Calculated properties

Crystal  Space group  System  Theory  Remark  Result
tetragonal Ag<sub>3</sub>Hf (100) surface  P4/nmm  film 4.8 angstroms in thickness  SG4  -  density of states within about 0.2 eV of the Fermi level 0.587 states/eV per atom
trigonal PoBiBr  P3m1  ultrathin sheet, 1 layer thick  MS2  -  mean electron mass 0.13 m_e
tetragonal Al<sub>5</sub>PtCo<sub>2</sub>Ru<sub>2</sub>  P4mm  -  DFT-r2SCAN  -  lattice constant a 2.964 Å; lattice constant c 14.51 Å
orthorhombic PdSr<sub>2</sub>Ba<sub>3</sub> (010) surface  Immm  film 9.3 angstroms in thickness  PET-OMat-S (machine-learned potential)  -  surface energy 0.26 J/m2
Sc2Pd2Sn  P4/mbm  -  SevenNet-0 (machine-learned potential)  -  elastic constant C44 26.38 GPa; Poisson's ratio (Hill average) 0.400; longitudinal speed of sound in a polycrystal 4.307 km/s; transverse speed of sound in a polycrystal 1.759 km/s; elastic Debye temperature 220.6 K
monoclinic tritin tetroxide (Sn<sub>3</sub>O<sub>4</sub>)  P2<sub>1</sub>/c  ultrathin sheet, 1 layer thick  HSE06+D3  -  electron affinity 2.11 eV
D03 GaFe<sub>3</sub>  Fm-3m  gallium-site germanium, substituted fraction x = 1/8  DFT-r2SCAN  -  density of states within about 0.4 eV of the Fermi level 0.752 states/eV per atom; spin polarisation near the Fermi level -55.03 %; net spin moment of the cell 60.64 μB; largest spin moment on one atom 2.693 μB
Hg2OCl  P-1  S substituting for O, 1 in 8  DFT-r2SCAN  -  theoretical widest gap near the Fermi level 1.953 eV; theoretical gap between filled and empty levels 1.953 eV
orthorhombic Ga<sub>2</sub>Ag<sub>5</sub>Ba (010) surface  Immm  film 11.3 angstroms in thickness  DFT-HSE06  doubtful: it includes the strain energy of another functional's geometry  surface energy 0.72 J/m2
Mo7Ni  Im-3m  neutral Mo vacancy (next to 8 Mo), 32-atom cell  DFT (LDA)  doubtful: the average over energy may be far from the value at the Fermi level itself, and can even change the other way  density of states within about 0.4 eV of the Fermi level 0.971 states/eV per atom
W2TlInO2Br8  P-1  -  BEEF-vdW  doubtful: it includes the strain energy of another functional's geometry  energy of formation -1.03 eV/atom
V5Ir  Cmmm  (010) surface, 6.2 Å film  DFT-r2SCAN  -  surface energy 3.39 J/m2
monoclinic WCs<sub>2</sub>O<sub>2</sub>F<sub>4</sub>  C2/m  -  DFT-PBEsol  -  theoretical smallest direct gap 2.496 eV
orthorhombic Co<sub>2</sub>IrW (110) surface  Cmcm  film 9.1 angstroms in thickness  DFT-r2SCAN  -  mean distance to the nearest neighbour 2.514 Å; distance between the film's outermost nuclei 7.584 Å; shortest distance between two atoms 2.474 Å
monoclinic Al<sub>2</sub>YCaSi<sub>2</sub>  C2/m  -  DFT-r2SCAN  -  density of states within about 0.4 eV of the Fermi level 0.366 states/eV per atom; shear modulus (Hill average) 52.03 GPa; Young's modulus (Hill average) 125.6 GPa; Poisson's ratio (Hill average) 0.207; longitudinal speed of sound in a polycrystal 6.720 km/s; transverse speed of sound in a polycrystal 4.086 km/s
rhombohedral BiAlCd<sub>2</sub>O<sub>6</sub>  R3  cadmium-site silver (site 2 of 2), substituted fraction x = 1/8  r2SCAN+D3(BJ)-ATM  -  net spin moment of the cell 1 μB; largest spin moment on one atom 0.417 μB
cubic Sn<sub>2</sub>Cu  Fm-3m  -  DFT-HSE06  doubtful: it includes the strain energy of another functional's geometry  energy of formation 0.06 eV/atom
orthorhombic GaTi<sub>2</sub> (001) surface  Cmcm  film 4.5 angstroms in thickness  DFT (LDA)  -  density of states within about 0.2 eV of the Fermi level 1.722 states/eV per atom
rhombohedral AuK<sub>3</sub>Se<sub>2</sub>  R-3c  neutral gold vacancy, 24-atom cell, μ<sub>i</sub> = μ<sub>i</sub>(pure element)  optPBE-vdW  doubtful: it includes the strain energy of another functional's geometry  defect formation energy 1.65 eV
hexagonal Al<sub>2</sub>GaC  P6<sub>3</sub>/mmc  -  DFT-r2SCAN  -  lattice constant a 3.052 Å; lattice constant c 13.24 Å
monoclinic IrLaO<sub>4</sub>  P2<sub>1</sub>/c  iridium-site ruthenium, substituted fraction x = 1/4  N12  doubtful: it includes the strain energy of another functional's geometry  substitution energy -0.79 eV
CoPdNi14  Amm2  neutral Ni vacancy (site 3 of 7), 48-atom cell  DFT-r2SCAN  -  mean outward shift of the defect site's first shell of neighbours -0.020 Å; largest shift of a host atom 0.059 Å
RhNaF6(001) surface  No. 225  8.3 Å thin film  DFT-r2SCAN  -  theoretical band gap 0.27 eV
tetragonal Cu<sub>3</sub>FeZr<sub>4</sub>  P4/mmm  neutral copper vacancy (site 1 of 2), 32-atom supercell  TM  doubtful: the cells may be in different spin or electronic states, so their differences needn't come from the stated change  density of states within about 0.4 eV of the Fermi level 1.066 states/eV per atom; spin polarisation near the Fermi level 2.46 %; net spin moment of the cell 2.246 μB; largest spin moment on one atom 1.245 μB